Ni in place of one Cu atom 2.1 Å below the Cu(111) surface | RPBE on rescaled rev-vdW-DF2 geometries (remark: the same calculation in rev-vdW-DF2 missed its lab check on pure metals) | substitution energy (Ni taken from ferromagnetic solid Ni, Cu returned to solid Cu) 0.00 eV | segregation energy (from the like site 4.1 Å deep, negative if this site is favored) 0.05 eV
Pt in place of one Si atom in the top plane of the Si/Ti-terminated C54-TiSi2(131) surface, lattice parameters a < b < c | rev-vdW-DF2 (remark: this method missed its lab check on pure metals) | substitution energy (Pt taken from solid Pt, Si returned to solid Si) 0.03 eV | segregation energy (from the like site 4.6 Å deep, negative if this site is favored) -0.71 eV
Si-terminated PtSi(011) slab with Mo substituted at one Si site 5.1 Å below the surface, b < a < c setting | RPBE on rescaled rev-vdW-DF2 geometries (remark: the same calculation in rev-vdW-DF2 missed its lab check on pure metals) | substitution energy (Mo taken from solid Mo, Si returned to solid Si) 3.04 eV
one arsenic atom incorporated on the cobalt sublattice of CoSi2 at 0.7 Å below the silicon-terminated (111) face, relaxed As position: off-site | RPBE on rescaled rev-vdW-DF2 geometries (remark: the same calculation in rev-vdW-DF2 missed its lab check on pure metals; the thin clean slab is slightly more stable with its upper planes slid) | substitution energy (As taken from gaseous AsH3 minus 3/2 H2, Co returned to ferromagnetic solid Co) 0.61 eV | segregation energy (from the like site 3.8 Å deep, negative if this site is favored) -1.23 eV